First-principles data

[DFT-r2SCAN] ordered In₀.₂Ga₀.₆Al₀.₂Sb₀.₂As₀.₈ in No. 8: effective mass of electrons = 0.05 m_0
[DFT-PBEsol] LaAlO3 in Imma, +3.6% biaxial strain in the (001) plane, other dimensions held: effective mass of electrons = 0.70 m_0
[DFT (LDA)] ordered Cd₀.₇₅Zn₀.₂₅S in No. 6: effective mass of electrons = 0.11 m_0
[DFT-PBEsol] Sc3AlN4 in P-43m: effective mass of electrons = 0.48 m_0
[mBJ] MgSiO₃ in No. 72: effective mass of electrons = 0.56 m_0
[DFT-PBEsol] KH2PO3S in Cm, -0.5% biaxial strain in the (010) plane: effective mass of electrons = 0.45 m_0
[r2SCAN+D3(BJ)] PCl₃ in No. 173 (remark: doubtful): effective mass of electrons = 1.19 m_0
[DFT-PBEsol] GeTi₃O₈ in No. 149, -4.5% [0001] uniaxial strain, lateral dimensions fixed: effective mass of electrons = 1.75 m_0
[DFT-PBE] BiSc2GaN4 in C2/m: effective mass of electrons = 0.83 m_0
[DFT-PBE] Cu₂InScO₄ in No. 162, +3% [0001] uniaxial strain, lateral dimensions fixed: effective mass of electrons = 0.60 m_0
[DFT-r2SCAN] SnSi2Ge3 in I-4m2: effective mass of electrons = 0.08 m_0
[DFT-PBE] CuInW₂O₈ in No. 3, +2% uniaxial strain parallel to [001] (remark: doubtful): effective mass of electrons = 1.95 m_0